Calculations on C substituting for Al complexed with an O interstitial in α-aluminium oxide (charge +2, spin 1/2, about C1 symmetry, nucleus: Al with 6 O at 1.85 to 1.99 Å, 1.86 Å from the atom with the most spin) with DD-PBE0 on HSE06 geometries (remark: the isotropic part lacks core polarization) yield an isotropic ²⁷Al hyperfine coupling a of -20.3 MHz and an axial ²⁷Al hyperfine coupling b (A∥ = a + 2b) of 1.53 MHz.